Simulation summary

tetragonal NaCuZnTe₂ (P4̄m2, tetragonal) by GGA-PBEsol => elastic constant C33 73.08 GPa, elastic constant C44 2.21 GPa, Voigt-Reuss-Hill Poisson ratio ν_VRH 0.408
tetragonal ordered RbBr₀.₅I₀.₅ (P4/mmm, tetragonal) by GGA-PBE => elastic constant C33 28.85 GPa, elastic constant C44 2.94 GPa
trigonal Ga₃PAs₂ (P3m1, trigonal) by GGA-PBEsol => elastic constant C33 154.2 GPa, elastic constant C44 41.23 GPa, Voigt-Reuss-Hill Poisson ratio ν_VRH 0.242, Vickers hardness (empirical model) 7.024 GPa, vL (polycrystal) 5.247 km/s, speed of sound (shear waves, polycrystal) 3.063 km/s
trigonal ordered Ga₀.₅Al₀.₅P (P3m1, trigonal) by GGA-PBEsol => elastic constant C33 180.6 GPa, elastic constant C44 38.59 GPa, Voigt-Reuss-Hill Poisson ratio ν_VRH 0.265, Vickers hardness (empirical model) 7.218 GPa, vL (polycrystal) 6.783 km/s, speed of sound (shear waves, polycrystal) 3.838 km/s